Zn(BF4)2 [C2/m] | r2SCAN+rVV10 | mean Bader atomic volume of zinc: 9.2 Å3 | mean Bader atomic volume of boron: 1.0 Å3 | mean Bader atomic volume of fluorine: 13.9 Å3
ordered K0.4Na0.6H [C2/m] | r2SCAN | mean Bader atomic volume of potassium: 22.7 Å3 | mean Bader atomic volume of sodium: 10.5 Å3 | mean Bader atomic volume of hydrogen: 19.2 Å3
CuCeRaS3 [Cmcm] | r2SCAN+rVV10 | mean Bader atomic volume of radium: 30.0 Å3 | mean Bader atomic volume of cerium: 19.6 Å3 | mean Bader atomic volume of copper: 14.0 Å3 | mean Bader atomic volume of sulfur: 29.1 Å3
Sc12C5O [C2/m] | r2SCAN | mean Bader atomic volume of scandium: 16.7 Å3 | mean Bader atomic volume of carbon: 19.0 Å3 | mean Bader atomic volume of oxygen: 13.4 Å3
PbSr5S6 [C2/m] | r2SCAN+rVV10 | mean Bader atomic volume of strontium: 18.8 Å3 | mean Bader atomic volume of lead: 25.2 Å3 | mean Bader atomic volume of sulfur: 34.3 Å3
IrRuLaB2 [I-4m2] | r2SCAN | mean Bader atomic volume of lanthanum: 21.3 Å3 | mean Bader atomic volume of ruthenium: 16.6 Å3 | mean Bader atomic volume of iridium: 19.1 Å3 | mean Bader atomic volume of boron: 11.0 Å3
Bi2TmTl3Se6 [C2/m] | r2SCAN+rVV10 | mean Bader atomic volume of thallium: 30.4 Å3 | mean Bader atomic volume of thulium: 15.6 Å3 | mean Bader atomic volume of bismuth: 23.7 Å3 | mean Bader atomic volume of selenium: 32.2 Å3
Tl4CdI6 [P4/mnc] | r2SCAN+rVV10 | mean Bader atomic volume of thallium: 30.9 Å3 | mean Bader atomic volume of cadmium: 18.8 Å3 | mean Bader atomic volume of iodine: 43.3 Å3
InAu6 [P4/mmm] | r2SCAN | mean Bader atomic volume of gold: 20.1 Å3 | mean Bader atomic volume of indium: 15.0 Å3
MnPd5S [P4/mmm] | r2SCAN | mean Bader atomic volume of manganese: 11.0 Å3 | mean Bader atomic volume of palladium: 16.3 Å3 | mean Bader atomic volume of sulfur: 13.8 Å3
La2BaTe3 [Immm] | r2SCAN+rVV10 | mean Bader atomic volume of barium: 27.9 Å3 | mean Bader atomic volume of lanthanum: 25.6 Å3 | mean Bader atomic volume of tellurium: 46.1 Å3
Sc4RhPd2 [Cmmm] | r2SCAN | mean Bader atomic volume of scandium: 12.1 Å3 | mean Bader atomic volume of rhodium: 30.0 Å3 | mean Bader atomic volume of palladium: 28.7 Å3
Cd3Te2O6Cl2 [C2/m] | r2SCAN+rVV10 | mean Bader atomic volume of cadmium: 16.0 Å3 | mean Bader atomic volume of tellurium: 19.8 Å3 | mean Bader atomic volume of chlorine: 30.6 Å3 | mean Bader atomic volume of oxygen: 15.2 Å3
V3S4 [P6_3/m] | r2SCAN | mean Bader atomic volume of vanadium: 9.6 Å3 | mean Bader atomic volume of sulfur: 23.2 Å3
Ni2Y2Si [C2/c] | r2SCAN | mean Bader atomic volume of yttrium: 15.6 Å3 | mean Bader atomic volume of nickel: 18.1 Å3 | mean Bader atomic volume of silicon: 21.2 Å3
Ca2Rh3CuAs4 [P-4m2] | r2SCAN | mean Bader atomic volume of calcium: 13.6 Å3 | mean Bader atomic volume of rhodium: 19.7 Å3 | mean Bader atomic volume of copper: 14.4 Å3 | mean Bader atomic volume of arsenic: 19.9 Å3